GAM gives CoPd(0001) surface in R-3m (8.4 Å film) a N(E) within ~0.2 eV of E_F of 1.067 states/eV per atom, a near-E_F spin polarization of -63.53 % and a highest spin moment of any atom of 1.965 μB.

DFT (PBEsol) gives ordered Mg1.5Zn1.5La(11-20) surface in R3m (10.0 Å film) a N(E) within ~0.2 eV of E_F of 0.605 states/eV per atom.

rev-vdW-DF2 gives Hf3Cu(110) surface in P4/mmm (4.4 Å film) a N(E) within ~0.2 eV of E_F of 1.058 states/eV per atom.

DFT (LDA) gives PdCu2(001) surface in I4/mmm (8.9 Å film) a N(E) within ~0.2 eV of E_F of 0.338 states/eV per atom.